Calculations on atomic W adsorbed on Si-terminated tetragonal WSi2(112) precovered with 12.1 Si per nm² (1.24 nm² cell) with rev-vdW-DF2 (remark: the surface itself rearranges; the layer rearranges into a higher form than its reference, and a lower one may exist) yield a d_min(W–Si), adsorbate W to surface Si of 2.54 Å and a shortest W(adsorbate)–W(surface) bond length of 3.22 Å.